First-principles data

PBEsol run on Ti2TaAl5 [Pmmm] (remark: without LO-TO splitting) finished: top optical phonon = 359 cm⁻¹